Simulation summary

gas-phase dissociative electron attachment e⁻ + Hhfac → CF3C(OH)CHCO⁻ (rearranged) + CF3, parent molecule: hexafluoroacetylacetone (enol) | PBE0-D3(BJ)//ωB97X-D3(BJ) (remark: not checked against measurements) | thermochemical onset at 0 K 0.13 eV
amorphous InGaZnO4 with a low mass density of 5.24 g cm⁻³, O atom (bonded to 1 In and 2 Ga; 3.68 Å from the defect) at interstitial H (charge -1; as H on metal; nearest metals Ga at 1.6 Å, Ga at 1.8 Å, Ga at 2.6 Å, Zn at 2.7 Å and Zn at 3.4 Å) | r2SCAN meta-GGA (remark: not checked against measurements; a learned potential made the glass; usually not the lowest form at this charge; without the cell's charged background, about 0.2 eV higher per unit of positive charge; with the core hole its sign may differ) | initial-state ΔBE(O 1s) vs. the O mean in the defect-free film -0.13 eV | O 1s binding energy shift in the initial-state approximation, relative to the same atom without the defect -0.21 eV
wurtzite aluminum nitride, Cl in an interstitial position | r2SCAN with HSE06 band edges (remark: a lower state may be missing; not converged with the cell's size) | E_ZPL (hole capture, initial charge -1) 3.15 eV | lattice reorganization energy λ (h⁺ capture, initial q = -1) 1.00 eV | ⟨ħω⟩ (h⁺ capture, initial q = -1) 70 meV | lower bound on the Huang–Rhys factor S for hole capture in charge state -1 14.4 | classical energy barrier for hole capture by multiphonon emission at charge -1 1.15 eV | PL FWHM (300 K, hole capture, initial charge -1) 0.66 eV
CHCCCHCHC adsorbed on Al/Ir-terminated IrAl(110) | rev-vdW-DF2 | shortest C–Al bond length between adsorbate and surface 2.06 angstrom | shortest C–Ir bond length between adsorbate and surface 2.06 angstrom | longest intra-adsorbate C-C bond length 1.41 angstrom | longest C-H bond length in the adsorbate 1.10 angstrom
a-HfO2 with a surface OH coverage of 6.7 per nm², bis(cyclopentadienyl)dimethylhafnium adsorbed on a full inhibitor layer of (dimethylamino)trimethylsilane (bound by SiMe3(NMe2) + H* → SiC3H9* + C2H7N; 2.5 per nm²), less one molecule per cell,, lateral cell area 1.19 nm², under 10 Pa of gas | transition-state theory on r2SCAN+rVV10 (remark: not checked against measurements; one patch of a glass that a learned potential made; with estimated vibrations) | log10 θeq of the intact molecule at 250 °C, neglecting reactions -4.7
methylated a-SiO2 slab modeling SiOCH, bearing 2.8 Si-CH3 groups and 1.4 OH groups per nm², triisobutylaluminium adsorbed, 1.45 nm² surface unit cell | HSE06-D3(BJ)//r2SCAN+rVV10 (remark: not checked against measurements; crowded by its periodic images; one patch of a glass that a learned potential made; the slab may have a lower form) | non-dissociative adsorption energy (negative if bound) -1.40 eV
pristine NiAl (110) facet, F atom (bonded to 2 Al of the surface) of reacted SF6 (split into F3S (on Ni) and 3 × F (on Al)), at a coverage of 1.08/nm² | r2SCAN ΔSCF on r2SCAN+rVV10 geometries (remark: its lab check passed, but had no case like this; other products may be lower) | F 1s BE (vs. EF, one-point calibration to experiment) 684.83 eV
atomic N adsorbed on GaN(0001), with NH2 on three in four of the top Ga atoms and NH3 on the rest, coverage 0.95 per nm² | r2SCAN+rVV10 (remark: the slab has an unscreened polarization field; at best metastable, as a reacted form is lower in r2SCAN+rVV10) | substrate deformation energy E_def,sub 0.00 eV | E_int between the deformed adsorbate and surface -0.10 eV | nonlocal correlation contribution to the adsorption energy (dispersion) -0.06 eV | zero-point energy change upon adsorption (ΔZPE) 0.01 eV
amorphous Al2O3 with 7.2 OH per nm², reaction WF6 → WF5* + F*, 1.11 nm² cell | optB88-vdW//r2SCAN+rVV10 (remark: r2SCAN+rVV10 missed its lab check on barriers; a higher saddle may lie on the way; includes a surface proton's move; one patch of a glass that a learned potential made; other bonds change too; the saddle may be that of another motion; the slab has a lower form) | activation energy Ea referenced to the adsorbed state 0.36 eV
nitrogen incorporated in place of oxygen in an amorphous oxide of In, Ga and Zn in the atomic ratio 3:1:2, on a host O site, original nearest neighbours Zn (1.93 Å), Zn (1.94 Å) and In (2.05 Å) | r2SCAN meta-GGA (remark: a learned potential made the glass; not checked against measurements, and a related check on crystals missed; a single hole may be bound too weakly; one site in one model) | (0/+1) charge transition level below the CBM 0.74 eV | (−1/0) charge transition level below the CBM 0.13 eV | (0/+1) charge transition level above the VBM 0.37 eV | (−1/0) charge transition level above the VBM 0.98 eV
amorphous In-Ga-Zn oxide (In:Ga:Zn = 10:1:1), In atom (neighbours O at 2.04, 2.17, 2.26, 2.28 and 2.29 Å; nearest metal In at 2.99 Å; 2.83 Å from the defect) at an O vacancy holding one H (charge 0; as H on metal; the missing O was bonded to 4 In; nearest metals In at 1.9 Å, In at 2.3 Å, Zn at 2.6 Å, In at 2.8 Å and In at 2.9 Å) | r2SCAN meta-GGA (remark: a learned potential made the glass; it may ionize in a larger cell; this form is never the stable one in HSE06) | local s spin magnetization inside the PAW sphere 0.046 electrons | p component of the local spin magnetization in the PAW sphere 0.034 electrons | local d spin magnetization in the PAW sphere 0.011 electrons
gas-phase ligand exchange Rh(cod)Cp + AlCl3 → Rh(cod)Cl + AlCpCl2, cod: 1,5-cyclooctadiene | PBE0-D3(BJ)//ωB97X-D3(BJ) (remark: not checked against measurements) | heat of reaction ΔH at 298 K 119.3 kJ/mol